Within GLLB-SC, cubic Li6PO5I (F-43m) (+2% (001) biaxial strain) is found to have an electron effective mass of 0.53 m0.
monoclinic InNbO4 (C2/c) was studied in AM05 (remark: doubtful: it includes the strain energy of another functional's geometry), where its ΔHf equals -2.15 eV per atom.